DFT results

* ScRhGa3 (Pm-3m), (110) surface: r2SCAN surface formation energy 1.2 J m⁻²
* orthorhombic Ni5SrP2 (Immm): r2SCAN V/N 14 A^3/atom
* tetragonal WCaO4 (I4_1/a), temperature: 300, mass of: W, mass: 96.0: Boltzmann equation in r2SCAN, with W's mass set to 96 r2SCAN Boltzmann-transport lattice thermal conductivity κ_lat at room temperature, averaged over x, y and z, with the mass of one element artificially changed 3.16 W/m-K, lattice thermal conductivity along the most conductive direction at room temperature (BTE, r2SCAN, atomic mass of one element changed) 3.24 W/m-K, lattice thermal conductivity along the least conductive direction at room temperature (BTE, r2SCAN, one element's atomic mass modified) 3.00 W/m-K, ratio of κ_ph along the most conductive direction to that along the least conductive at room temperature with one element assigned a different mass (Boltzmann transport, r²SCAN meta-GGA) 1.08, mean phonon thermal conductivity of the isotopically pure crystal at room temperature from the Boltzmann transport equation in r2SCAN, with the mass of one element altered 3.17 W/m-K, mean phonon Γ/ω at room temperature (r2SCAN BTE, atomic mass of one species altered) 2.69 %
* Nb3Se5Br7 (P21/m): r2SCAN+rVV10 crystal density 5.03 g/cc, signed distance to the hull of all other phases (positive above) 10 meV/atom, cohesive energy of the solid 3.87 eV per atom
* orthorhombic VSr3O6 (Cmc2_1): HSE06 computed E_g 2.3 eV
* SrAs2O6 (P-31m): PBEsol computed E_g 3.6 eV
* monoclinic HfCu2Ca2S5 (C2/m): PBE0 ε(0) 22
* hexagonal LiBC (P6_3/mmc): first-order quasi-harmonic phonons in HSE06 (with r2SCAN's k-mesh correction) HSE06 volume at room temperature including vibrational effects 7.68 A^3/atom, proportion of the positive thermal expansion contribution cancelled by negative-Grüneisen phonons at room temperature in HSE06 0.00 %